Computed values

Ti2SSe3, sheet, on the lattice of Sn2SSe3; rev-vdW-DF2 (remark: doubtful); m_e* 1.15 m_e
Ge₃Si₃N₈ (Pm), -1.5% biaxial strain parallel to (001); r²SCAN; m_e* 0.37 m_e
bismuth sulfobromide, free-standing 2D crystal, +1.5% in-plane biaxial strain; PBEsol; m_e* 0.13 m_e
zirconium germanate (P2₁/c); r²SCAN (remark: doubtful: the result may have an error that comes from the set-up or the analysis); m_e* 0.81 m_e
SnSi₂Ge₃ (C222); optB88-vdW (remark: doubtful: the gap is so narrow that the bands may be inverted); m_e* 0.14 m_e
silver tantalate (R3̄c), -0.75% strain applied along the [0001] axis; PBEsol; m_e* 0.45 m_e
MoHfCaO₆ (P312); PBEsol; m_e* 1.66 m_e
monoclinic KO3Cl (P21/m); rSCAN; m_e* 1.81 m_e
GeSnS3Se (P3m1); PBE+D3(BJ); m_e* 0.38 m_e
Al₃GaP₃As (R3m); PBEsol; m_e* 0.33 m_e
rorisite (CaFCl), +2.4% biaxial strain parallel to (100); PBE; m_e* 0.75 m_e
Al₂K₂SO₃ (R3̄m); PBE; m_e* 0.41 m_e
Zr₂SrBaO₆ (P4/mmm); PBEsol; m_e* 0.48 m_e
ZrBaO₂I₂ (P4mm); PBE; m_e* 0.67 m_e
Ge₂N₂O (Cmc2₁); LDA; m_e* 0.32 m_e
Al₂YLaO₆ (R32), -0.5% biaxial strain parallel to (0001); PBE; m_e* 1.28 m_e